formula, system, theory, remark, mean energy change of the reaction on going from zero to this coverage [eV]
"aluminum (110) surface, bare before adsorption, with 4.4 × 10¹⁴ N atoms/cm² adsorbed", "reaction NH3(g) → N(surface) + 3/2 H2(g), 0.90 nm² cell", r2SCAN+rVV10, "this method missed its lab check; a rebuilt layer, which a real surface needn't reach", -0.75
"Si(100)-(2×1), with one Cl on each dimer atom, after replacing 3.4 Cl per nm² by F", "reaction Cl(surface) + 1/2 F2(g) → F(surface) + 1/2 Cl2(g), 1.18 nm² cell", HSE06//r2SCAN+rVV10, r2SCAN+rVV10 missed its lab check on metals, -2.13